[r2SCAN] C (#227), B–Al complex (B_C–Al_C), charge 0, C3v symmetry, atom: the defect's B, with 3 C and 1 Al as neighbours: single-atom (Einstein) wavenumber (stiffest axis, with all other atoms held) = 1026 cm-1, single-atom (Einstein) wavenumber (middle axis, with all other atoms held) = 1018 cm-1, single-atom (Einstein) wavenumber (softest axis, with all other atoms held) = 868 cm-1
[RPBE at r2SCAN's lattice] Si, Si–Sn complex (Si_i–Sn_Si), charge +2, C2v symmetry, atom: the defect's Si, with 9 Si and 1 Sn as neighbours: single-atom (Einstein) wavenumber (stiffest axis, with all other atoms held, 64-site cell, one k-point) = 257 cm-1
[r2SCAN] monoclinic HfO2, N–N complex (N_i–N_i), charge -1, Ci symmetry, atom: one of the defect's two N, with 1 N and 3 Hf as neighbours: single-atom (Einstein) wavenumber (stiffest axis, with all other atoms held) = 1461 cm-1, single-atom (Einstein) wavenumber (middle axis, with all other atoms held) = 565 cm-1, single-atom (Einstein) wavenumber (softest axis, with all other atoms held) = 389 cm-1
[r2SCAN] beta-Si3N4, Si self-interstitial (Si_i), charge +1, S6 symmetry, atom: the defect's Si, with 6 N and 6 Si as neighbours: single-atom (Einstein) wavenumber (stiffest axis, with all other atoms held) = 209 cm-1, single-atom (Einstein) wavenumber (middle axis, with all other atoms held) = 208 cm-1, single-atom (Einstein) wavenumber (softest axis, with all other atoms held) = 110 cm-1
[r2SCAN] 4H-SiC, H–B complex (H_i–B_Si), 4H polytype, charge 0, C3v symmetry, atom: the defect's H, with 1 C as neighbours: single-atom (Einstein) wavenumber (stiffest axis, with all other atoms held) = 2975 cm-1, single-atom (Einstein) wavenumber (middle axis, with all other atoms held) = 620 cm-1, single-atom (Einstein) wavenumber (softest axis, with all other atoms held) = 616 cm-1
[r2SCAN] monoclinic ZrO2 (P21/c), interstitial N, charge -1, at a 3-fold site of O, C1 symmetry, atom: the defect's N, with 1 O and 3 Zr as neighbours (remark: the structure may be metastable in r2SCAN): single-atom (Einstein) wavenumber (stiffest axis, with all other atoms held) = 696 cm-1, single-atom (Einstein) wavenumber (middle axis, with all other atoms held) = 624 cm-1, single-atom (Einstein) wavenumber (softest axis, with all other atoms held) = 481 cm-1
[r2SCAN] low quartz (SiO2), Li–C complex (Li_i–C_O), charge 0, C1 symmetry, atom: the defect's C, with 3 Si as neighbours (remark: further local modes may be missing): single-atom (Einstein) wavenumber (stiffest axis, with all other atoms held) = 897 cm-1, single-atom (Einstein) wavenumber (middle axis, with all other atoms held) = 817 cm-1, single-atom (Einstein) wavenumber (softest axis, with all other atoms held) = 453 cm-1
[r2SCAN] α-Al2O3 (R-3c), C on Al's site next to C on Al's site, charge +2, Ci symmetry, atom: the other of the defect's two C, with 3 O as neighbours: single-atom (Einstein) wavenumber (stiffest axis, with all other atoms held) = 1297 cm-1, single-atom (Einstein) wavenumber (middle axis, with all other atoms held) = 1172 cm-1, single-atom (Einstein) wavenumber (softest axis, with all other atoms held) = 734 cm-1
[r2SCAN] InGaZnO4 (#10), N–Al complex (N_O–Al_Ga), Ga and Zn ordered in rows, charge +2, C1 but nearly Cs symmetry, atom: the defect's N, with 1 O, 1 Al and 2 Zn as neighbours (remark: the defect has a further local mode, which wasn't calculated): single-atom (Einstein) wavenumber (stiffest axis, with all other atoms held) = 742 cm-1, single-atom (Einstein) wavenumber (middle axis, with all other atoms held) = 647 cm-1, single-atom (Einstein) wavenumber (softest axis, with all other atoms held) = 369 cm-1
[r2SCAN] cubic In2O3, Si–N complex (Si_In–N_O), charge +3, C1 symmetry, atom: the defect's Si, with 4 O and 1 N as neighbours: single-atom (Einstein) wavenumber (stiffest axis, with all other atoms held) = 586 cm-1, single-atom (Einstein) wavenumber (middle axis, with all other atoms held) = 582 cm-1, single-atom (Einstein) wavenumber (softest axis, with all other atoms held) = 392 cm-1
[PBEsol at r2SCAN's lattice] zircon-type HfSiO4, Si antisite on the Hf site (Si_Hf), charge -1, C1 symmetry, atom: the defect's Si, with 3 O as neighbours: single-atom (Einstein) wavenumber (stiffest axis, with all other atoms held) = 361 cm-1
[r2SCAN] MgO, H–B complex (H_i–B_Mg), charge 0, C3v symmetry, atom: the defect's B, with 1 H, 3 O and 3 Mg as neighbours: single-atom (Einstein) wavenumber (stiffest axis, with all other atoms held) = 1119 cm-1, single-atom (Einstein) wavenumber (middle axis, with all other atoms held) = 657 cm-1, single-atom (Einstein) wavenumber (softest axis, with all other atoms held) = 656 cm-1
[r2SCAN] 2H-WSe2, H–P complex (H_i–P_Se), 2H polytype, at the measured lattice, charge 0, C3v symmetry, atom: the defect's H, with 1 P as neighbours: single-atom (Einstein) wavenumber (stiffest axis, with all other atoms held) = 2407 cm-1, single-atom (Einstein) wavenumber (middle axis, with all other atoms held) = 628 cm-1, single-atom (Einstein) wavenumber (softest axis, with all other atoms held) = 624 cm-1
[r2SCAN] cubic Y2O3, N–Hf complex (N_O–Hf_Y), charge +1, C1 symmetry, atom: the defect's N, with 1 Hf, 3 Y and 2 O as neighbours: single-atom (Einstein) wavenumber (stiffest axis, with all other atoms held) = 565 cm-1, single-atom (Einstein) wavenumber (middle axis, with all other atoms held) = 355 cm-1, single-atom (Einstein) wavenumber (softest axis, with all other atoms held) = 347 cm-1
[r2SCAN] 2H-MoS2 (P63/mmc), C on S's site next to Cl on S's site, 2H polytype, at the measured lattice, charge -1, C3v symmetry, atom: the defect's C, with 3 Mo as neighbours: single-atom (Einstein) wavenumber (stiffest axis, with all other atoms held) = 631 cm-1, single-atom (Einstein) wavenumber (middle axis, with all other atoms held) = 622 cm-1, single-atom (Einstein) wavenumber (softest axis, with all other atoms held) = 576 cm-1
[r2SCAN] GaAs, substitutional P on the Ga site (P_Ga), charge +1, Td symmetry, atom: the defect's P, with 4 As as neighbours (remark: the cell may be too small): single-atom (Einstein) wavenumber (stiffest axis, with all other atoms held) = 268 cm-1, single-atom (Einstein) wavenumber (middle axis, with all other atoms held) = 268 cm-1, single-atom (Einstein) wavenumber (softest axis, with all other atoms held) = 267 cm-1